Simulation summary

| formula | space group | system | method | Tr(κL)/3 at 300 K (BTE, ML interatomic potential) [W/mK] | average isotopically pure lattice thermal conductivity at 300 K (BTE, machine-learning potential) [W/mK] | average phonon linewidth-to-frequency ratio at 300 K from the Boltzmann transport equation with a machine-learned interatomic potential [%] | proportion of lattice thermal conductivity due to interband phonon tunnelling at 300 K (Boltzmann transport, machine-learned interatomic potential) [%] | four-phonon scattering fraction for heat-carrying phonons at 300 K (BTE, MLIP) [%] | mean free path above which phonons carry half of the heat at 300 K (Boltzmann transport, machine-learned potential) [nm] |
|---|---|---|---|---|---|---|---|---|---|
| WMoSe2S2 | P-6m2 | temperature: 300 | Boltzmann equation in PET-OMAD, on a structure that the potential relaxed and DFT didn't | 72.40 | 86.46 | 0.30 | 0.00 | 4.0 | 244.5 |